1. In2Ga2Se3Te (P3m1), Bi substituting for Te, 1 in 4: SCAN (remark: doubtful) net spin magnetization integrated over the cell 0.266 Bohr magnetons, highest spin magnetic moment among all atomic sites 0.039 Bohr magnetons
2. marcasite-type RuAs$_2$ (Pnnm, no. 58), Ir$_{\mathrm{Ru}}$, site fraction 1/8: r2SCAN+rVV10 (remark: doubtful) net spin magnetization integrated over the cell 0.483 Bohr magnetons, highest spin magnetic moment among all atomic sites 0.125 Bohr magnetons
3. MoSeS (P$\bar{3}$m1, no. 164), Sb$_{\mathrm{Se}}$ (site 1 of 2), x_Sb = 8.33%: rev-vdW-DF2 (remark: doubtful: the moment doesn't fit the electron count, so bands are partly filled on this k-mesh) net spin magnetization integrated over the cell 0.621 Bohr magnetons, highest spin magnetic moment among all atomic sites 0.092 Bohr magnetons
4. C, B$_{\mathrm{C}}$ in a sheet, site fraction 1/32: LDA (remark: doubtful) net spin magnetization integrated over the cell 0.348 Bohr magnetons, highest spin magnetic moment among all atomic sites 0.009 Bohr magnetons
5. LaCuOS (P4/nmm), neutral La vacancy, under +1% of biaxial strain in the (001) plane, 32-atom cell: PBEsol (remark: doubtful) net spin magnetization integrated over the cell 0.063 Bohr magnetons, highest spin magnetic moment among all atomic sites 0.003 Bohr magnetons
6. KLiHfN$_2$ (Pmm2, no. 25), Vac$_{\mathrm{Hf}}^{×}$, 30-atom host supercell: PBE net spin magnetization integrated over the cell 3.998 Bohr magnetons, highest spin magnetic moment among all atomic sites 0.391 Bohr magnetons
7. cubic Mg$_2$Ge, Vac$_{\mathrm{Ge}}^{×}$, 24-atom host supercell: r2SCAN0 (remark: doubtful) net spin magnetization integrated over the cell 0.250 Bohr magnetons, highest spin magnetic moment among all atomic sites 0.003 Bohr magnetons
8. K$_5$Cl$_4$I (C2/m, no. 12), Vac$_{\mathrm{Cl}}^{×}$ (site 2 of 2), 30-atom host supercell: PBEsol (remark: doubtful) net spin magnetization integrated over the cell 1.001 Bohr magnetons
9. Mg2ZnO3 (C2/m), Au substituting for Mg (site 1 of 2), 1 in 12: mBJ net spin magnetization integrated over the cell 1 Bohr magnetons, highest spin magnetic moment among all atomic sites 0.512 Bohr magnetons
10. ScGa$_2$Al$_3$N$_6$ (Cm, no. 8), Vac$_{\mathrm{Al}}^{×}$ (site 1 of 3), 36-atom host supercell: PBEsol net spin magnetization integrated over the cell 3 Bohr magnetons, highest spin magnetic moment among all atomic sites 0.518 Bohr magnetons
11. Cs5RbCl6 (P-3m1), S substituting for Cl (site 3 of 3), 1 in 18: r2SCAN+D4 net spin magnetization integrated over the cell 1 Bohr magnetons, highest spin magnetic moment among all atomic sites 0.839 Bohr magnetons
12. Al$_2$SeS (P$\bar{6}$m2, no. 187), P$_{\mathrm{Se}}$, x_P = 12.5%: HSEsol (remark: doubtful) net spin magnetization integrated over the cell 1 Bohr magnetons
13. alpha-LiSiNO, Vac$_{\mathrm{N}}^{×}$, 32-atom host supercell: PBE net spin magnetization integrated over the cell 1 Bohr magnetons, highest spin magnetic moment among all atomic sites 0.068 Bohr magnetons
14. NaSbSeTe (R3m, no. 160), Sb$_{\mathrm{Na}}^{×}$, 28-atom host supercell: PBEsol (remark: doubtful) net spin magnetization integrated over the cell 0.009 Bohr magnetons
15. BaAuInAs$_2$ (P3m1, no. 156), Vac$_{\mathrm{Ba}}^{×}$, 30-atom host supercell: PBE+D3(BJ) net spin magnetization integrated over the cell 0.001 Bohr magnetons, highest spin magnetic moment among all atomic sites 0.000 Bohr magnetons
16. MnS (I$\bar{4}$m2, no. 119), Vac$_{\mathrm{S}}^{×}$, 32-atom simulation cell, +2% equibiaxial strain parallel to (001): PBE net spin magnetization integrated over the cell 0.000 Bohr magnetons, highest spin magnetic moment among all atomic sites 4.151 Bohr magnetons
17. Mg$_4$ZnO$_5$ (R$\bar{3}$m, no. 166), In$_{\mathrm{Zn}}$, site fraction 1/4: r2SCAN (remark: doubtful) net spin magnetization integrated over the cell 0.125 Bohr magnetons, highest spin magnetic moment among all atomic sites 0.014 Bohr magnetons
18. Al$_5$P$_2$As$_3$ (R3m, no. 160), Vac$_{\mathrm{P}}^{×}$ (site 2 of 2), 40-atom host supercell: PBE (remark: doubtful: the moment doesn't fit the electron count, so bands are partly filled on this k-mesh) net spin magnetization integrated over the cell 0.778 Bohr magnetons, highest spin magnetic moment among all atomic sites 0.194 Bohr magnetons
19. CdZn2S3 (I-4m2), As substituting for S (next to 2 Cd and 2 Zn), 1 in 15: r2SCAN+D3(BJ)-ATM net spin magnetization integrated over the cell 1 Bohr magnetons, highest spin magnetic moment among all atomic sites 0.253 Bohr magnetons
20. Ga5Al3N8 (P3m1), neutral Ga vacancy (site 5 of 5), 48-atom cell: r2SCAN+rVV10 net spin magnetization integrated over the cell 3 Bohr magnetons, highest spin magnetic moment among all atomic sites 0.578 Bohr magnetons
21. orthorhombic LaTaO$_4$, N$_{\mathrm{O}}$ (site 1 of 4), x_N = 12.5%: PBE net spin magnetization integrated over the cell 1 Bohr magnetons
22. SrMg2As2 (P-3m1), Sb substituting for Mg, under -3% of biaxial strain in the (0001) plane (on the ordered crystal's own axes), 1 in 12: PBEsol (remark: doubtful: the moment doesn't fit the electron count, so bands are partly filled on this k-mesh) net spin magnetization integrated over the cell 0.556 Bohr magnetons, highest spin magnetic moment among all atomic sites 0.118 Bohr magnetons
23. Sr$_3$CuFe$_2$O$_6$ (P4/mmm, no. 123), Vac$_{\mathrm{Sr}}^{×}$ (site 2 of 2), 48-atom host supercell: r2SCAN (remark: doubtful) net spin magnetization integrated over the cell 29.62 Bohr magnetons
24. In5As4Sb (Cm), neutral In-on-As antisite (site 1 of 4), 30-atom cell: PBEsol net spin magnetization integrated over the cell 0.013 Bohr magnetons, highest spin magnetic moment among all atomic sites 0.001 Bohr magnetons